{"formula": "monoclinic FeBi2HfO6", "sg": "P2_1/c", "case": "(010) face, 6.0 Å thick film", "xc": "DFT-HSE06", "ionization potential [eV]": 4.3}
{"formula": "monoclinic LaTl5S4", "sg": "C2/m", "case": "(100) face, 16.6 Å thick film", "xc": "GW (G0W0@PBEsol)", "computed minimum vertical band gap [eV]": 2.138}
{"formula": "cubic PdHg", "sg": "P2_13", "case": "(110) face, 11.0 Å thick film", "xc": "DFT-HSE06", "remark": "doubtful: it includes the strain energy of another functional's geometry", "E_surf [J/m2]": 0.8}
{"formula": "tetragonal PdCuSn", "sg": "I4/mmm", "case": "Sn_Pd⁰ defect, 30 atoms per supercell, pure elements as reference", "xc": "DFT-r2SCAN", "ΔEf [eV]": 1.4}
{"formula": "tetragonal AuIn8", "sg": "I4/mmm", "case": "(101) face, 8.2 Å thick film", "xc": "DFT-PBEsol", "E_surf [J/m2]": 0.4}
{"formula": "tetragonal V3Mo2Rh", "sg": "P4/mmm", "case": "(101) face, 5.7 Å thick film", "xc": "DFT (LDA)", "remark": "doubtful: it includes the strain energy of another functional's geometry", "E_surf [J/m2]": 3.4}
{"formula": "hexagonal Mg5Cu", "sg": "P-62m", "case": "(10-10) face, 18.4 Å thick film", "xc": "DFT-PBEsol", "workfunction [eV]": 3.4}
{"formula": "Y7Ni2Te2", "sg": "Imm2", "xc": "DFT-HSE06", "computed VBM–CBM gap [eV]": 0.0}
{"formula": "V8Cr", "sg": "I4/mmm", "case": "(101) surface, 8.4 Å film", "xc": "DFT-r2SCAN", "mean NN distance [angstrom]": 2.420, "height difference between the highest and lowest nuclei in the film [angstrom]": 7.114, "shortest interatomic distance [angstrom]": 2.362}
{"formula": "AlB2-type manganese diboride", "sg": "P6/mmm", "experiment": "ordered moment = 2.6 μB (for Mn, 77 K)", "xc": "r2SCAN+rVV10", "remark": "not the ground state", "average DOS within approximately ±0.4 eV of the Fermi level [states/eV per atom]": 0.409, "spin polarisation near the Fermi level [%]": 36.82, "maximum local spin moment [Bohr magnetons]": 2.826}
{"formula": "orthorhombic cupric molybdate (CuMoO4)", "sg": "Cmcm", "case": "(110) face, 4.8 Å thick film", "xc": "HISS", "EA [eV]": 5.3}
{"formula": "trigonal AlSiP", "sg": "P3m1", "case": "Ga_Al defect (next to 3 P and 1 Si), substitution level 1/18", "xc": "DFT-r2SCAN", "energy of substitution [eV]": 0.3}
{"formula": "orthorhombic KPbF2Br", "sg": "Cmcm", "case": "(100) face, 11.9 Å thick film", "xc": "DFT-HSE06", "computed VBM–CBM gap [eV]": 5.0}
{"formula": "La3Ag3In", "sg": "P-1", "case": "(010) surface, 11.2 Å film", "xc": "DFT-r2SCAN", "average DOS within approximately ±0.2 eV of the Fermi level [states/eV per atom]": 1.028}
{"formula": "Cu2Te2O5Cl2", "sg": "P-4", "case": "Br substituting for Cl, 1 in 8", "xc": "DFT-r2SCAN", "remark": "not the ground state", "energy of substitution [eV]": 0.3}
{"formula": "rhombohedral CdGa4Sb4S", "sg": "R3m", "case": "(11-20) face, 8.6 Å thick film", "xc": "DFT-HSE06", "ionization potential [eV]": 5.1}